Simulation summary

With AM05, we obtain for Pt3Pd (Cmmm) (-1% uniaxial strain along [100]) a near-Fermi-level density of states (DOS, window half-width ≈ 0.2 eV) of 1.826 states/eV per atom.